formula, symmetry, case, functional, remark, result, experimental value
sulvanite-type Cu3TaS4, P-43m, -, DFT (PBEsol), -, Hill-averaged shear modulus G_H 27.48 GPa; Young's modulus (Voigt–Reuss–Hill average) 68.64 GPa; C11 105.1 GPa; C12 15.77 GPa; C44 19.65 GPa, -
In3GaAlAs5, Cm, on the lattice of In3GaAlSb5, DFT (PBE), -, mean nearest-neighbour distance 2.727 Å; average As-site bond length (4 nearest neighbors) 2.803 Å, -
InGa2Al3N6, P3m1, -3% [0001] uniaxial strain, DFT (PBEsol), -, m_h* (harmonic average over directions) 0.828 mₑ; E_strain 10.14 meV atom⁻¹; tension-positive uniaxial stress -8.976 GPa, -
sodium chromium oxide, C2/m, under biaxial strain of +3% in the (001) plane, revPBE, -, net magnetic moment μ 0.0 μB/atom, -
t-zirconium oxide, -, -, GW (G0W0@PBE), -, theoretical bandgap energy 5.5 eV, band gap = 5.8 eV (tetragonal)
Ba2ZrTiO6, Fm-3m, at 2.5 GPa, hybrid DFT (HSE06), -, theoretical minimum direct energy gap 3.852 eV, -
manganese disulphide, Pa-3, -, SevenNet-l3i5 (machine-learned potential), -, formation enthalpy -0.5 eV atom⁻¹, "MnS2 (hauserite, Pa-3): formation enthalpy = -223.8 kJ/mol (298.15 K)"
AlB2-type CaSi2, P6/mmm, -, LAK, -, average DOS within approximately ±0.2 eV of the Fermi level 0.458 states/eV per atom; Fermi-surface average of v_F 7.223 10⁵ m/s; energy relative to the R-3m phase 145.4 meV atom⁻¹, -
PtCo3Ge2Si2, Amm2, -, DFT (PBE), -, theoretical bandgap energy 0.0 eV, -
Li4MnCo3O8, R-3m, under biaxial strain of -1% in the (0001) plane, DFT (PBEsol), "doubtful: the average over energy may be far from the value at the Fermi level itself, and can even change the other way", spin polarisation in the vicinity of the Fermi level -64.25 %, -
LaAgSeTe, P21/c, -, DFT (PBE), -, D_calc 6.932 g/cm^3; mean nearest-neighbour distance 2.784 Å; a 6.827 Å; lattice constant b 8.019 Å; c-axis lattice parameter 7.965 Å; interaxial angle β in the conventional cell 94.94 degrees, -
NbWN2Cl2, Cm, -, PBE+D3(BJ), -, volume 15 Å³/atom, -
Ga2AsBi, P-4m2, under an applied pressure of 2 GPa, SCAN, "doubtful: the cells may differ in a second way, such as a distortion that only some of them made, so their differences needn't come from the stated change", average DOS within approximately ±0.2 eV of the Fermi level 0.379 states/eV per atom; Fermi-surface average of v_F 10.94 10⁵ m/s, -
Ti4Cr2AlSn, R-3m, -, DFT (r2SCAN), -, average DOS within approximately ±0.2 eV of the Fermi level 0.449 states/eV per atom, -
LaCo3Ga2, P6/mmm, -, DFT (PBE), -, a 9.180 Å; c-axis lattice parameter 3.852 Å, "a = 8.892, c = 4.176 Å (HoNi2.6Ga2.4 type)"
ZrSnS4, P2/m, -1% [001] uniaxial strain, PET-OMAD-S+D3(BJ) (machine-learned potential), -, volume 21 Å³/atom, -